wurtzite AlN (P63mc), Hf on Al's site next to a vacancy of Al, charge -1, spin 1/2, about C1 symmetry, nucleus: Al with 4 N at 1.87 to 1.90 Å, 1.87 Å from the atom with the most spin by HSE06 (remark: the sign means little, as η is near 1) => ²⁷Al CQ 3.85 MHz, η 0.91